Task: estimate the DD-r²SCANH with spin-orbit coupling result for Na4CuSc2In3ZrS12 in C2/m.
Answer: calculated band gap E<sub>g</sub> 1.72 eV

Q: What does r2SCAN give for CoLa<sub>3</sub> in Pnma, No. 62?
A: The volume per atom is 29.9 Å^3/atom.

Q: What does r2SCAN give for Nb<sub>2</sub>Si<sub>2</sub>W in P4/mbm, No. 127?
A: The mean energy for a set of vacant lattice sites is 1.64 eV.

Q: What does r2SCAN give for SnGeO4 in P2/c?
A: The K<sub>0</sub> is 228 GPa.